According to transition-state theory on rev-vdW-DF2//r²SCAN+rVV10 (no better than guessing on published processes), the initial uptake of MoO2Cl2 with no inhibitor on bare rhodium(111) versus amorphous HfO$_{2}$, OH coverage 6.7 nm⁻² (precursor partial pressure 10 Pa) (remark: this method missed its lab check on sticking probabilities; first steps on ideal surfaces, not a film's selectivity; one patch of a glass that a learned potential made; the limits are for a further step that takes 1 s or no time; this approach missed its lab check on selectivity; uptake on Rh(111) may be too high) has a lower limit of log10 r$_{uptake}$(Rh(111)) − log10 r$_{uptake}$(HfO$_{2}$) at 550 °C of -1.5 and an upper limit of log10(R_Rh(111)/R_HfO$_{2}$) for uptake at 550 °C of 0.4.